First-principles data

1. 3C-SiC (F-43m) with Ga on 3.12% of the Si sites (1.5×10²¹ cm⁻³), periodic array of neutral dopants, at the undoped r2SCAN lattice, no spin-orbit coupling: HSE06 on r2SCAN geometries (remark: this method missed its lab check) computed bandgap shift of the undoped host with the same number of holes and a uniform compensating background -0.004 eV, optical mass of the pristine host at the same hole density with compensating jellium 0.679 m₀, unscreened plasma energy of the undoped host at the same hole concentration with a jellium background 1.75 eV
2. amorphous HfO2 with 6.7 OH/nm², reaction [C2H5O]* + Hf(NMe2)4 → NMe2* + [C2H5O]Hf(NMe2)3 (Hf(NMe2)4 = tetrakis(dimethylamido)hafnium) at a full inhibitor layer of ethanol (bound by EtOH + OH* → C2H5O* + H2O; 5.9 per nm²), 1.19 nm² supercell, gas pressure 10 Pa: transition-state theory on r2SCAN+rVV10 (remark: not checked against measurements; from a constrained structure, not a true saddle; one patch of a glass that a learned potential made; with estimated vibrations) common logarithm of the net per-site reaction rate in s⁻¹ at 150 °C, competition from other reactions ignored -29.1, common logarithm of the net per-site reaction rate in s⁻¹ at 250 °C, competition from other reactions ignored -25.0, common logarithm of the net per-site reaction rate in s⁻¹ at 350 °C, competition from other reactions ignored -22.2
3. WSi2 [I4/mmm], C11b structure, under a constant hydrostatic pressure of 4 GPa, in tension along [001], other stresses relaxed, stress and strain counted from the hydrostatic state: DFT-PBEsol (remark: not checked against measurements; in r2SCAN an instability sets in before the peak) ideal tensile strength (first maximum of the true stress) 40.1 GPa, engineering strain at the peak of the tensile stress–strain curve 17.5 %
4. Si0.5Ge0.5(100), with OH on each dimer's Si and H on its Ge, on alternate sides of the row, surface Ge atom (bonded to H, 2 Si and Ge; 1.6 Å below the surface's top heavy atom; one of 2 alike): r2SCAN+rVV10 (remark: one random arrangement of the alloy) d(Ge–H) 1.54 Å, smallest bonded Ge–Si distance 2.40 Å, max. Ge-Si bond distance 2.47 Å, length of the Ge–Ge bond 2.44 Å
5. isolated neutral H–Co diatomic system, lowest electronic state found, relative to the separated-atom limit: scalar-relativistic ωB97M-V (remark: not checked against measurements) pair interaction energy at an interatomic distance of 0.05 Å 5399.3 eV, pair interaction energy at an interatomic distance of 0.07 Å 3413.2 eV, pair interaction energy at an interatomic distance of 0.1 Å 2018.6 eV, pair interaction energy at an interatomic distance of 0.125 Å 1423.3 eV, pair interaction energy at an interatomic distance of 0.15 Å 1054.5 eV, pair interaction energy at an interatomic distance of 0.2 Å 628.5 eV
6. SiMe2(NMe2)2 adsorbed on α-quartz SiO2(0001) with 9.7 geminal silanols per nm², coverage 0.70 per nm², intact: RPBE-D3//r2SCAN+rVV10 (remark: the same calculation in r2SCAN+rVV10 missed its lab check) adsorption energy (negative if bound) -0.71 eV
7. freestanding (001)-oriented ZrO2 thin film 8 cation layers thick, cut from the ferroelectric orthorhombic Pca2_1 phase, c is the polar axis, no adsorbates, in-plane lattice allowed to relax, areas and surface polarity labels refer to the as-cut slab: HSE06 on r2SCAN+rVV10 geometries (remark: not checked against measurements; the film left that phase as it relaxed, and what it became depends on the search) slab energy in excess of the bulk crystal divided by the total area of both surfaces 1.020 J/m2, energy above the bulk monoclinic (P21/c) polymorph 275.1 meV per cation, vacuum-level shift on going from the negatively to the positively polarised face 0.00 eV
8. a (001) superlattice of rutile TiO2 and SnO2, 1 and 1 cation planes in turn, stress-free, space group Cmm2, the ideal rutile cell's axes a ≤ b: DFT-PBEsol (remark: the same calculation in PBEsol on the r2SCAN+rVV10 structure missed its lab check) optical relative permittivity parallel to a 5.31, clamped-ion permittivity along the b axis 5.31, optical dielectric constant along the c axis 6.13
9. CaNi4Sn2 [I4/mcm], cell and coordinates from the r²SCAN meta-GGA: DFT-r2SCAN (ρ₀λ)_a, constant mean free path 21.4 ×10⁻¹⁶ Ω m², ρλ along the c axis at constant λ 10.6 ×10⁻¹⁶ Ω m², resistivity scaling figure of merit ρλ (constant-λ approximation, from orientation-averaged σ) 16.0 ×10⁻¹⁶ Ω m²
10. 4H-polytype SiC, (000-1) surface with bilayer steps, remaining dangling bonds terminated by H, reaction B(CH3)3(g) → B(CH3)2* + CH3* (dissociative adsorption) at two neighbouring atoms of a step's edge (bare Si and bare Si), 2.62 nm² surface cell: r2SCAN+rVV10 (remark: a structure isn't fully relaxed; its electronic state is in doubt) ZPE correction to the transition state energy, referenced to the separated reactants -0.05 eV, ΔZPE_ads before reaction -0.02 eV, zero-point correction to ΔE_rxn, from the separated reactants to the product 0.03 eV
11. WSSe-on-WSe2 heterobilayer in AbA BaB registry (Se-W-S with Se at the interface), atomic planes listed from the bottom, A/B/C for anions, layers strained to share one in-plane unit cell: DFT (LDA) (remark: not checked against measurements) valence band edge referenced to the upper vacuum level -5.859 eV, conduction band minimum relative to the top vacuum level -4.598 eV
12. SiCl2I2 on the Si/Ti-terminated C54 TiSi2(131) surface (a < b < c setting): rev-vdW-DF2 (remark: an adsorbate has partly split; some starts fell apart, so it may be short-lived) d(Cl_ads–Ti_surf), shortest 2.44 Å, d(Si_ads–Ti_surf), shortest 2.70 Å, shortest Si_ads–Si_surf distance 2.91 Å, d(I_ads–Ti_surf), shortest 2.73 Å, d(I_ads–Si_surf), shortest 2.84 Å, maximum Cl-Si bond length within the adsorbate 2.37 Å
13. wurtzite Al0.75Sc0.25N in which Ca replaces 2.08% of the cations and O replaces 2.08% of the anions, fully relaxed, single Al35Sc12CaN47O SQS, single domain: DFT-HSE06 (remark: the same calculation in r2SCAN+rVV10 missed its lab check) piezo coefficient d33 16.2 pm/V, piezo coefficient d31 -6.0 pm/V, piezo coefficient d15 -2.8 pm/V, d33,f of a substrate-clamped film along the c axis 9.68 pm/V
14. gaseous Ta(SiMe3)Cl4: PBE0-D3(BJ) coordination bond length Ta-Si, central atom to ligand 2.668 Å, shortest Ta-Cl bond in the coordination sphere of the central atom 2.273 Å, upper end of the range of central Ta to ligand Cl distances 2.296 Å, IAO partial charge of the central Ta atom 1.10 e, Bader charge of the central Ta atom 2.06 e
15. MgAl2O4 spinel [Fd-3m], interstitial As, with the pure elements as reservoirs: rev-vdW-DF2 with HSE06 band edges (remark: a lower state may be missing; an unsure finite-size correction; not checked against measurements) defect formation energy at mid-gap 8.15 eV, ground-state defect charge for E_F − E_V = E_g/2 3 e
16. Pd adatom on a free-standing 1H-MoS2 monolayer with a single top-side S vacancy, biaxially stretched by 4%: HSE06+rVV10 on r2SCAN+rVV10 geometries (remark: not checked against measurements; from below, a trap on the path costs more to leave) penetration barrier from above, relative to the landing site 3.08 eV, activation energy for passing through the sheet from below, starting from the landing site 1.04 eV